Simulation summary

DFT-HSE06 gives F on O's site next to N on O's site in wurtzite ZnO (space group P63mc) (in its lowest form at each charge) (remark: not checked against measurements) a lowest principal value of the elastic dipole (positive if it expands the crystal) (charge +1, Fermi level at the valence band top) of 4.1 eV, a middle principal value of the elastic dipole (positive if it expands the crystal) (charge +1, Fermi level at the valence band top) of 6.5 eV and a highest principal value of the elastic dipole (positive if it expands the crystal) (charge +1, Fermi level at the valence band top) of 8.3 eV.
ωB97M-V on a saddle from the learned potential OrbMol-v2 gives the gas-phase oxidative addition Ru(PhEt) + SiH4 → RuH(PhEt)(SiH3) (PhEt: ethylbenzene) (remark: not checked against measurements; DFT didn't confirm this saddle) a transition-state electronic energy relative to the separated reactants (singlet path) of 41.0 kJ/mol.